Calculated properties

trigonal Ba2CoTaSe6 [P-3m1, No. 164] by DFT-r2SCAN → volume per atom 25.7 Å³/atom
orthorhombic ScSeCl [Pmmn, No. 59] by DFT-PBE → magnetic moment per atom 0.00 μB per atom
Cs3NaSn4 [Cmcm] by DFT-PBE → heat of formation -0.28 eV per atom
NaGd3As2S2 [R-3m] by PET-OMat, harmonic (on a structure that the potential relaxed and DFT didn't) → frequency of the softest zone-centre optic mode with a machine-learning interatomic potential (negative when imaginary) 21 1/cm, highest Γ-point phonon frequency without LO-TO splitting (machine-learning potential) 265 1/cm, lowest phonon frequency at cell-doubling wavevectors from a machine-learning potential (negative if imaginary) 13 1/cm, MLIP minimum phonon frequency ω_min (negative if imaginary, otherwise 0) 0 1/cm, highest phonon wavenumber calculated with a machine-learning force field 265 1/cm, ⟨ω_ph⟩ (ML potential) 139 1/cm
Li2CoTcO4 [P-1] by r²SCAN+U → volume per atom 9.3 Å³/atom
TiTc2 [I4/mmm] by DFT-r2SCAN → density ρ 9.23 g cm⁻³, E_hull (compound itself excluded from the hull) 18 meV atom⁻¹, energy of cohesion 6.14 eV per atom, total density of states (TDOS) at E_F 0.60 per eV per atom
orthorhombic BaCu2O3 [Pmma, No. 51] by r²SCAN+rVV10 → magnetic moment per atom 0.00 μB per atom
orthorhombic Cs2NaFe3As4 [Ibam, No. 72] by DFT-r2SCAN → highest magnetic moment on any atom 3.75 Bohr magnetons, magnetization 0.60 T
hexagonal Th7Rh3 [P6_3mc, No. 186] by DFT-r2SCAN → shear modulus of elasticity 26 GPa, E-modulus 69 GPa
tetragonal KInS2 [I-42d, No. 122] by DFT-PBE → magnetic moment per atom 0.00 μB per atom
hexagonal YCuIn [P-62m, No. 189], without spin polarization by DFT-r2SCAN → volume per atom 20.9 Å³/atom
monoclinic K2CuFeBr6 [P2_1/c, No. 14] by r²SCAN+rVV10 → heat of formation -1.14 eV per atom